First-principles data

Compound  Symmetry  Functional  Result
Ta2TiHfB4  Pmm2  r²SCAN  interband ε2 (0.5 eV) 39; interband ε2 (0.75 eV) 29; interband ε2 (1 eV) 19; interband ε2 (1.25 eV) 19; interband ε2 (1.5 eV) 21; interband ε2 (2 eV) 17
Sc4Y5  P6_3/mcm  r²SCAN  interband ε2 (0.5 eV) 61; interband ε2 (0.75 eV) 37; interband ε2 (1 eV) 26; interband ε2 (1.25 eV) 21; interband ε2 (1.5 eV) 21; interband ε2 (2 eV) 21
Ta2Ni3Pd4  C2/m  r²SCAN  interband ε2 (3 eV) 24; interband ε2 (5 eV) 8.7
ZnNiMg14  P-6m2  r²SCAN  interband ε2 (3 eV) 4.0; interband ε2 (5 eV) 0.86
ZnRuZr2  P4/mmm  r²SCAN  interband ε2 (0.5 eV) 51; interband ε2 (0.75 eV) 31; interband ε2 (1 eV) 28; interband ε2 (1.25 eV) 30; interband ε2 (1.5 eV) 32; interband ε2 (2 eV) 26
Ir2Ce3B2N3  I4/mmm  r²SCAN  interband ε2 (3 eV) 13; interband ε2 (5 eV) 6.4
V2PdSe6  C2/m  r²SCAN+rVV10  interband ε2 (3 eV) 15; interband ε2 (5 eV) 6.8
GaPt6Y2B  R-3m  r²SCAN  interband ε2 (0.5 eV) 35; interband ε2 (0.75 eV) 35; interband ε2 (1 eV) 34; interband ε2 (1.25 eV) 33; interband ε2 (1.5 eV) 29; interband ε2 (2 eV) 23
Y7Ga3N2  Cmmm  r²SCAN  interband ε2 (0.5 eV) 26; interband ε2 (0.75 eV) 17; interband ε2 (1 eV) 15; interband ε2 (1.25 eV) 22; interband ε2 (1.5 eV) 24; interband ε2 (2 eV) 21
Co6MoV  P-6m2  r²SCAN  interband ε2 (0.5 eV) 51; interband ε2 (0.75 eV) 46; interband ε2 (1 eV) 53; interband ε2 (1.25 eV) 55; interband ε2 (1.5 eV) 61; interband ε2 (2 eV) 62
In8Pd6Mg  R-3  r²SCAN  interband ε2 (3 eV) 14; interband ε2 (5 eV) 6.6
In8Ni3La3  C2/m  r²SCAN  interband ε2 (0.5 eV) 79; interband ε2 (0.75 eV) 44; interband ε2 (1 eV) 34; interband ε2 (1.25 eV) 32; interband ε2 (1.5 eV) 28; interband ε2 (2 eV) 22
GaFe2Sc  Pmma  r²SCAN  interband ε2 (3 eV) 14; interband ε2 (5 eV) 7.2
Zn2Pt8Sb  C2/m  r²SCAN  interband ε2 (3 eV) 13; interband ε2 (5 eV) 6.8
ZnRh6Sc5  Immm  r²SCAN  interband ε2 (3 eV) 8.4; interband ε2 (5 eV) 15
AgCa2  P-62m  r²SCAN  interband ε2 (3 eV) 2.3; interband ε2 (5 eV) 2.8